amorphous InGaZnO4 of low density (5.53 g/cm³), In atom (bonded to 6 O at 2.14 to 2.33 Å), defect-free, quenched sample 8
functional: r²SCAN
remark: such values missed their lab check, which had only other elements; a learned potential made the glass
C_Q(¹¹⁵In): 116 MHz
electric-field-gradient (EFG) asymmetry η: 0.13